Simulation summary

At the r2SCAN on HSE06 geometries level, Ge on Al's site next to Hf on Al's site in alpha-Al2O3 (space group R-3c) (charge +1, spin 1/2, about C3 symmetry, nucleus: Al with 6 O at 1.83 to 2.05 Å, 2.92 Å from the atom with the most spin, mean of 3 alike) (remark: this charge is never the stable one; the sign means little, as η is near 1) shows a quadrupole coupling eQVzz/h of ²⁷Al of 3.26 MHz. At the RPBE//rev-vdW-DF2 level, the reaction Ti(CH3)2Cp2* → Ti(CH3)Cp2* + CH3* on Si-terminated C54-TiSi2(111) precovered with 2.8 (Cp) per nm² (supercell area of 1.82 nm²) (remark: no saddle, and the path may rise further; the reactant is unbound in this method, so this means little) shows an energy of the proposed path's top above the adsorbed reactant of 0.19 eV. At the LAK with a full core hole on r2SCAN geometries level, an O atom (neighbours Zn at 1.91 Å (which has 4 O), Zn at 1.93 Å (4 O), Zn at 1.98 Å (4 O), Zn at 1.99 Å (4 O)) in a-InZnO (In:Zn = 1:3) (pristine, quenched model 7, 1 eV broadening, energies calibrated against the measured ZnO peak) (remark: not checked against measurements; a learned potential made the glass) shows a peak cross-section of the O K-edge absorption (1st of 3 peaks) of 1.08 Mb, a peak cross-section of the O K-edge absorption (2nd of 3 peaks) of 0.87 Mb and a peak cross-section of the O K-edge absorption (3rd of 3 peaks) of 0.44 Mb. At the HSE level, a nearest-neighbor Mg(Al)–Mg(Al) pair in wurtzite aluminum nitride (space group P6₃mc) (charge state -1, total spin 1/2, point group approx. Cs) shows a net spin on all the Al atoms of 0.00 electrons, a net spin on all the Mg atoms of 0.03 electrons and a net spin on all the N atoms of 0.97 electrons. According to RPBE, a nearest-neighbor Ta(Mo)–Hᵢ pair in 2H-molybdenum disulfide (space group P6₃/mmc) (2H, lattice at experimental values, defect charge 0, symmetry C2v) has a mean distance from H to 2 Mo neighbours (for the defect's H) of 1.832 Å. At the PBEsol ΔSCF on r2SCAN+rVV10 geometries level, a surface Si atom (bonded to 3 Co and 3 Si, and to N of the adsorbate; 0.1 Å below the adsorbate-free surface's top heavy atom) beside intact adsorbed benzotriazole on clean Si-Co-Si trilayer-terminated CoSi₂(111) (adsorbed at an areal density of 0.91/nm²) (remark: its lab check passed, but had no case like this) shows a core-level Si 2p3/2 binding energy (from the Fermi level, calibrated to one measured line) of 99.85 eV and a core-level Si 2p3/2 binding-energy shift (relative to the substrate's own line) of 0.28 eV. According to BEEF-vdW on rev-vdW-DF2 geometries, an ordered monolayer of the phosphonic acid C18H39O3P (R-PO(OH)2 → RPO3H* + H*, R = octadecyl, H* on a surface anion) on clean (110) facet of RuO₂ (packing density 3.4 molecules/nm², 2 per supercell) (remark: not checked against measurements; r2SCAN+rVV10's magnetism here may be an artefact) has a work function of the uncoated surface of 5.79 eV. According to PBE0-D3(BJ)/SMD//B3LYP-D4, the aqueous cleavage of the Si-O bond of Si(OH)F2-OSiH3 (a cluster model of SiO2) by HF with H3PO4 (3 further explicit waters, etchant at 1 mol/L, its parts already together, associative path) (remark: this method missed its lab check) has a log10 of the Eyring rate per bond in s⁻¹ (25 °C, 1 mol/L of preassociated etchant) of 5.7.